compound & symmetry & system & functional & result \\
\hline
SrMnP & P4/nmm, #129 & Fe dopant on a Mn site, 1/8 substitution & GGA-PBEsol & density of states within about 0.4 eV of the Fermi energy 0.727 states/eV per atom; spin polarisation in the vicinity of the Fermi level -31.05 %; maximum site-projected spin moment 1.613 Bohr magnetons \\
Zr$_3$Ni$_4$Si$_2$Ge$_2$ & Cm, #8 & - & r²SCAN & density of states within about 0.4 eV of the Fermi energy 0.392 states/eV per atom; ΔH$_{mix}$ relative to Zr$_3$Ni$_4$Ge$_4$ (Immm) and Zr$_3$Ni$_4$Si$_4$ (Immm) 0.103 meV/atom \\
Y$_2$PtCu$_4$Ga$_3$ & P$\bar{4}$m2, #115 & - & optB88-vdW & density of states within about 0.4 eV of the Fermi energy 0.539 states/eV per atom \\
ZrCuAl$_2$ & C2/m, #12 & - & GGA-PBEsol & density of states within about 0.4 eV of the Fermi energy 0.326 states/eV per atom \\
Ta$_8$W & I4/mmm, #139 & neutral interstitial O atom, supercell of 27 atoms & GGA-PBEsol & density of states within about 0.4 eV of the Fermi energy 0.990 states/eV per atom \\
SrRh6Ge3Si & P-6m2 & In substituting for Si, 1 in 6 & HSE & density of states within about 0.4 eV of the Fermi energy 0.288 states/eV per atom \\
LiBa2PtO6 & Fm-3m & - & GGA-PBEsol & density of states within about 0.4 eV of the Fermi energy 0.697 states/eV per atom \\
Sr$_3$MgCd$_3$La & I4/mmm, #139 & - & GGA-PBEsol & density of states within about 0.4 eV of the Fermi energy 0.800 states/eV per atom; ΔH$_{mix}$ relative to Sr$_3$Mg$_4$La (P4/mmm) and Sr$_3$Cd$_4$La (P4/mmm) -0.320 meV/atom \\